CoPdAg2In [P3m1] (+2.4% biaxial strain in the (0001) plane) was studied in DFT-r2SCAN (remark: without LO-TO splitting), where its highest zone-center phonon equals 191 cm⁻¹.
Within TASK, tetragonal B2NP [I-42d] (-1.2% biaxial strain in the (001) plane) is found to have a calculated band gap of 2.74 eV.